AM05 gives I substituting for S in a sheet of GaSF (1 in 12) (remark: doubtful) a M_tot per cell of 0.451 μB and a highest spin magnetic moment among all atomic sites of 0.032 μB.
DFT-PBEsol gives manganese incorporated on the iron sublattice (Mn_Fe) in Al2FeLiO6 in No. 12 (substitution level 1/5) (remark: not the ground state) a theoretical energy gap between occupied and unoccupied states of 0.253 eV.
BEEF-vdW gives cadmium incorporated on the gallium sublattice (Cd_Ga) (site 2 of 4) in Ga4In4N7As in No. 6 (12.5% Cd-doped) a D(E) averaged from about 0.4 eV below to about 0.4 eV above E_F of 0.043 states/eV per atom.
DFT (LDA) predicts that a neutral Si vacancy (next to 3 Ge and 1 Sn) in Sn2SiGe2 in P1 (30-atom cell, from the pure elements) has an E_form of 0.95 eV.
DFT-r2SCAN predicts that the (100) facet of AlZnLa in No. 12 (7.6 Å thick film) has a D(E) averaged from about 0.2 eV below to about 0.2 eV above E_F of 0.750 states/eV per atom.
BEEF-vdW predicts that the neutral selenium vacancy (V_Se) in ScKSeTe in No. 160 (pure-element reservoirs, 28-atom supercell) (remark: doubtful: it includes the strain energy of another functional's geometry) has an E_form of 4.24 eV.
r²SCAN+D4 gives the (11-20) facet of In2Mg7 in No. 162 (11.0 Å thick film) a vacuum work function of 3.63 eV.
DFT-HSE06 predicts that the neutral indium vacancy (V_In) (site 3 of 4) in GaIn2P3 in No. 8 (36-atom host supercell) has a theoretical widest gap in the density of states around E_F of 1.308 eV and a theoretical energy gap between occupied and unoccupied states of 0.000 eV.
In the lab, bulk Rh (Fm-3m) shows a band gap of 0 eV (a metal, no gap). rev-vdW-DF2 gives the (0001) surface of Rh in R-3m (19.6 Å film) a theoretical band gap of 0.00 eV.
DFT (LDA) gives the (11-20) facet of WCoP2 in No. 194 (8.2 Å thick film) a vacuum work function of 4.94 eV.
DFT-HSE06 gives VTiO3 in No. 161 (remark: not the ground state) a highest spin magnetic moment among all atomic sites of 2.410 μB.
DFT-HSE06 predicts that the neutral gallium vacancy (V_Ga) in Al5GaAs2Sb4 in No. 156 (48-atom host supercell) has a theoretical widest gap in the density of states around E_F of 0.355 eV and a theoretical energy gap between occupied and unoccupied states of 0.000 eV.
DFT-PBEsol gives a neutral Ca vacancy in Ca2Mg5As3N2 in I4/mmm (24-atom cell) a D(E) averaged from about 0.4 eV below to about 0.4 eV above E_F of 0.581 states/eV per atom.
DFT-HSE06 gives the neutral barium vacancy (V_Ba) (10-fold site) in Ni3Ba2NaO6 in No. 69 (pure-element reservoirs, 24-atom supercell) (remark: doubtful: it includes the strain energy of another functional's geometry) an E_form of 7.57 eV.
DFT-r2SCAN gives the (0001) facet of CoRu2 in No. 164 (12.6 Å thick film) a theoretical band gap of 0.00 eV.
DFT-r2SCAN gives the (100) facet of CrB-type ScSi in No. 63 (5.9 Å thick film) a D(E) averaged from about 0.2 eV below to about 0.2 eV above E_F of 1.082 states/eV per atom.